{"formula": "wurtzite GaN", "case": "(B_Ga–N_i) defect complex, Cs geometry, charge q = 0", "xc": "PBEsol at r2SCAN's lattice", "N–N bond length at the defect [angstrom]": 1.358, "shortest B–N bond length at the defect [angstrom]": 1.500}
{"formula": "wurtzite AlN", "sg": "P6_3mc", "case": "(Hf_Al–N_i) defect complex, +1 charge state, slightly distorted from Cs to C1 symmetry", "xc": "RPBE at r2SCAN's lattice", "remark": "the structure changed as it relaxed", "N–N bond length at the defect [angstrom]": 1.371}